Computed values

We ran DFT (r2SCAN) on the (20-23) surface of LaMgAl4 in P6/mmm and found that its E_surf is 1.1 J/m2.
When the (102) surface of YPd4Si2 in Pnma is calculated with DFT (r2SCAN), the E_surf is 1.3 J/m2.
We ran DFT (r2SCAN) on the (211) face of NbVCo in Amm2 and found that its E_surf is 2.9 J/m2.
When the (10-10) face of YPt2Zn3 in P6/mmm is calculated with DFT (r2SCAN), the E_surf is 1.4 J/m2.
We ran DFT (r2SCAN) on the (110) face of rutile GeO2 in P4_2/mnm and found that its E_surf is 1.2 J/m2.
When the (105) surface of BaY2O2 in I4/mmm is calculated with r2SCAN+rVV10, the E_surf is 0.8 J/m2.
When the (10-3) face of AgSb2S3Cl in P2_1/m is calculated with DFT (r2SCAN), the E_surf is 0.2 J/m2.
When the (21-30) face of HfTiAl in P6_3/mmc is calculated with DFT (r2SCAN), the E_surf is 2.2 J/m2.
We ran DFT (r2SCAN) on the (101) face of Ti2Cu3 in P4/nmm and found that its E_surf is 2.3 J/m2.
We ran DFT (r2SCAN) on the (221) face of LiRh2Sb in Fm-3m and found that its E_surf is 1.3 J/m2.
We ran DFT (r2SCAN) on the (01-12) face of Y2PdZn16 in R3m and found that its E_surf is 1.3 J/m2.
We ran DFT (r2SCAN) on the (010) face of CsAsTeO6 in Imma (remark: may be polar) and found that its E_surf is 0.9 J/m2.
When the (0001) face of Rb6PdGe2 in R-3m is calculated with DFT-PBEsol, the E_surf is 0.1 J/m2.
When the (100) face of TiBe4 in I4/mmm is calculated with DFT (r2SCAN), the E_surf is 2.7 J/m2.
We ran DFT (r2SCAN) on the (10-1) face of HoAg16In15Se16S16 in C2 and found that its E_surf is 0.6 J/m2.
When the (110) face of Li4NpO5 in I4/m is calculated with DFT (r2SCAN), the E_surf is 0.6 J/m2.
When the (101) surface of AgCuCdSiTe4 in I-4 is calculated with r2SCAN+rVV10, the E_surf is 0.5 J/m2.
We ran DFT (r2SCAN) on the (112) surface of Ca4As2S in I-42d (remark: may be polar) and found that its E_surf is 0.8 J/m2.
We ran DFT (r2SCAN) on the (110) face of Pb15MgTe16 in Im-3m and found that its E_surf is 0.3 J/m2.
We ran DFT (r2SCAN) on the (111) face of Er2(SeO3)3 in P-1 and found that its E_surf is 0.3 J/m2.
When the (110) face of CuCd3Zn12Se16 in I-43m is calculated with DFT (r2SCAN), the E_surf is 0.4 J/m2.
We ran DFT (r2SCAN) on the (201) face of NaCuTe2 in P4/nmm and found that its E_surf is 0.3 J/m2.
We ran r2SCAN+rVV10 on the (110) face of MgHgZn2Se4 in I-42m and found that its E_surf is 0.5 J/m2.
When the (10-10) face of Cr2AlC MAX phase in P6_3/mmc is calculated with DFT (r2SCAN), the E_surf is 2.0 J/m2.
We ran DFT (r2SCAN) on the (21-31) face of Ti2Si in P-62m and found that its E_surf is 2.4 J/m2.
When the (201) surface of Nd8BiCr7O24 in P-1 is calculated with r2SCAN+U, the E_surf is 1.2 J/m2.
When the (100) surface of Y12Cu5In in Immm is calculated with DFT (r2SCAN), the E_surf is 1.1 J/m2.
We ran DFT (r2SCAN) on the (11-26) face of Na6PdSn2 in R-3m and found that its E_surf is 0.4 J/m2.
We ran DFT (r2SCAN) on the (111) face of K(HF)(H2PO4) in P2_1/c and found that its E_surf is 0.2 J/m2.
When the (20-21) face of SrRh6As4 in P-6m2 is calculated with DFT (r2SCAN), the E_surf is 1.1 J/m2.
We ran DFT (r2SCAN) on the (110) face of CuHg2InSe4 in I-42m and found that its E_surf is 0.3 J/m2.
We ran DFT (r2SCAN) on the (10-1) face of Cu19Sn16 in P1 and found that its E_surf is 0.9 J/m2.